Calculations on zinc on the bismuth site in tetradymite-type Bi2Se2Te (1 out of 14) with N12 (remark: doubtful: it includes the strain energy of another functional's geometry) yield a substitution energy of 0.60 eV.

With TM, we obtain for Br substituting for O (site 3 of 4) in Ba2LaCu3O7 (P4mm) (1 in 28) (remark: doubtful: it includes the strain energy of another functional's geometry) a substitution energy of 2.94 eV.